Simulation summary

At the rev-vdW-DF2 level, SnGeF2I2 [R-3m] shows a cell volume per atom of 25 Å³/atom.
According to PBE, gallium aluminum oxide (Ga3AlO6) [R3, no. 146] has a hole effective mass (harmonic mean over directions) of 1.496 mₑ.